First-principles data

1. adsorbate-free W(110), C atom (bonded to 3 H and C; 2.8 Å above the adsorbate-free surface's top heavy atom) of intact adsorbed ZnEt2, surface coverage 0.88 nm⁻²: RPBE ΔSCF on r2SCAN+rVV10 geometries (remark: its lab check passed, but had no case like this; at best metastable, as a reacted form is lower) C 1s binding energy (referenced to the Fermi level, calibrated to one measured line) 284.41 eV
2. adsorbate-free Ru(0001), C atom (bonded to O and Co, and to 3 Ru of the surface; one of 4 alike) of intact adsorbed dicobalt hexacarbonyl tert-butylacetylene, surface coverage 0.63 nm⁻²: PBEsol ΔSCF on r2SCAN+rVV10 geometries (remark: its lab check passed, but had no case like this; partly dissociated, with a bond stretched by over 18%) C 1s binding energy (referenced to the Fermi level, calibrated to one measured line) 285.46 eV
3. HfO2(-111) (monoclinic, fluorinated, F coverage 18.3 nm⁻²), C atom (bonded to 3 H and C; one of 3 alike) of intact adsorbed dicobalt hexacarbonyl tert-butylacetylene, surface coverage 0.76 nm⁻²: r2SCAN ΔSCF on r2SCAN+rVV10 geometries (remark: its lab check passed, but had no case like this; the surface is metastable, as it has a lower form; a bond of the surface opens; less sure, as electrons probably drifted into a level that the hole pulls down) C 1s core-level binding energy (CLBE, from the surface's pre-adsorption vacuum level, aligned to one measured peak) 290.68 eV
4. dehydrated a-SiO2 (strained, exposed Si sites, 1.4 free OH nm⁻²), C atom (bonded to 3 H and C; one of 6 alike) of intact adsorbed SiH2(NHtBu)2, surface coverage 0.69 nm⁻²: HSE06 ΔSCF on r2SCAN+rVV10 geometries (remark: its lab check passed, but had no case like this; one small patch, and a learned potential made the glass; the surface is metastable, as it has a lower form) C 1s core-level binding energy (CLBE, from the surface's pre-adsorption vacuum level, aligned to one measured peak) 290.86 eV
5. bare Cu(100), C atom (in C6H18N3Sn; bonded to 3 H and N; one of 6 alike) of reacted Sn(NMe2)4 (split into C6H18N3Sn (on Cu) and C2H6N (on Cu)), coverage 0.99 per nm²: PBEsol ΔSCF on r2SCAN+rVV10 geometries (remark: its lab check passed, but had no case like this; other products may be lower) C 1s binding energy (referenced to the Fermi level, calibrated to one measured line) 285.31 eV
6. β-Si3N4 (0001) surface without adsorbates, C atom (bonded to H and 2 C, and to Si of the surface) of intact adsorbed HfCp(NMe2)3, surface coverage 0.67 nm⁻²: r2SCAN ΔSCF on r2SCAN+rVV10 geometries (remark: its lab check passed, but had no case like this; the surface is metastable, as it has a lower form; partly dissociated, with a bond stretched by over 18%; at best metastable, as a reacted form is lower) C 1s core-level binding energy (CLBE, from the surface's pre-adsorption vacuum level, aligned to one measured peak) 289.92 eV
7. hydroxyl-covered (0001) face of alpha-Al2O3 bearing 15.3 bridged OH groups per square nanometre, C atom (in C2H7NSi; bonded to 3 H and N; one of 2 alike) of the adsorbed product of the step O-H* + O-SiH(NMe2)2* → (O)2SiH(NMe2)* + HNMe2 (earlier: SiH(NMe2)3 binds at O-H and loses NMe2 as HNMe2), surface coverage 0.73 nm⁻²: HSE06 ΔSCF on r2SCAN+rVV10 geometries (remark: its lab check passed, but had no case like this; the product may have lower forms) C 1s core-level binding energy (CLBE, from the surface's pre-adsorption vacuum level, aligned to one measured peak) 289.77 eV
8. hydroxylated wurtzite ZnO(0001) (5.6 bridging OH/nm²), C atom (bonded to 3 H and Si; one of 2 alike) of intact adsorbed SiMe2(NMe2)2, surface coverage 0.92 nm⁻²: HSE06 ΔSCF on r2SCAN+rVV10 geometries (remark: its lab check passed, but had no case like this; the slab has an unscreened polarization field; the slab's own field lowers the top's lines by roughly 0.2 eV against the substrate's; a bond of the surface opens) C 1s core-level binding energy (CLBE, from the surface's pre-adsorption vacuum level, aligned to one measured peak) 286.94 eV
9. hydroxylated hexagonal La2O3(0001), with 10.0 OH per nm², C atom (in C6H17N2OZr; bonded to 3 H and N; one of 2 alike) of the adsorbed product of the step O-Zr(NEtMe)3* + H2O → O-Zr(NEtMe)2(OH)* + HNEtMe (earlier: Zr(NEtMe)4 binds at O-H and loses NEtMe as HNEtMe), coverage 0.83 per nm²: PBEsol ΔSCF on r2SCAN+rVV10 geometries (remark: its lab check passed, but had no case like this; one of several forms of this termination; the surface is metastable, as it has a lower form; the product may have lower forms; a little less sure, as it converged slowly) C 1s core-level binding energy (CLBE, from the surface's pre-adsorption vacuum level, aligned to one measured peak) 289.19 eV
10. Si(100)-(2×1) with every dimer capped by one OH and one H, the OH groups aligned on one side of the row, C atom (in a molecule with no bond to the surface; bonded to H, C and N; one of 2 alike) of intact adsorbed 1,3-dimethylimidazol-2-ylidene, surface coverage 0.85 nm⁻²: HSE06 ΔSCF on r2SCAN+rVV10 geometries (remark: the surface is metastable, as it has a lower form; at best metastable, as a reacted form is lower) C 1s core-level binding energy (CLBE, from the surface's pre-adsorption vacuum level, aligned to one measured peak) 291.29 eV
11. pristine TiN (100) facet, C atom (bonded to 2 H, C and Si) of intact adsorbed Si(nPr)(OMe)3, surface coverage 0.56 nm⁻²: RPBE ΔSCF on r2SCAN+rVV10 geometries (remark: its lab check passed, but had no case like this; the hole is probably overscreened in this small cell) C 1s binding energy (referenced to the Fermi level, calibrated to one measured line) 285.34 eV
12. adsorbate-free Pt(111), C atom (bonded to H and 2 C, and to Pt of the surface) of intact adsorbed acetylacetone (enol), surface coverage 0.94 nm⁻²: r2SCAN ΔSCF on r2SCAN+rVV10 geometries (remark: its lab check passed, but had no case like this) C 1s binding energy (referenced to the Fermi level, calibrated to one measured line) 284.07 eV
13. clean Ge(100)-p(2×2) with buckled dimers, C atom (bonded to 3 H and N; one of 2 alike) of intact adsorbed HNMe2, surface coverage 0.78 nm⁻²: HSE06 ΔSCF on r2SCAN+rVV10 geometries C 1s core-level binding energy (CLBE, from the surface's pre-adsorption vacuum level, aligned to one measured peak) 291.12 eV
14. p(2×2) asymmetric-dimer phase of clean Si0.5Ge0.5(100), C atom (in C8H13Pt; bonded to 3 H and C) of reacted Pt(MeCp)Me3 (split into C8H13Pt (on Ge and Si) and CH3 (on Si)), surface coverage 0.82 nm⁻²: PBEsol ΔSCF on r2SCAN+rVV10 geometries (remark: its lab check passed, but had no case like this; one random arrangement of the alloy; other products may be lower) C 1s core-level binding energy (CLBE, from the surface's pre-adsorption vacuum level, aligned to one measured peak) 290.14 eV
15. bare cubic TaN(100), distorted, C atom (bonded to 2 H, O and C; one of 4 alike) of intact adsorbed Si(OEt)4, coverage 0.65 per nm²: r2SCAN ΔSCF on r2SCAN+rVV10 geometries (remark: its lab check passed, but had no case like this; the thin slab distorts; the surface is metastable, as it has a lower form; the slab is probably too thin, so it may be 0.4 eV off; the hole is probably overscreened in this small cell) C 1s binding energy (referenced to the Fermi level, calibrated to one measured line) 287.48 eV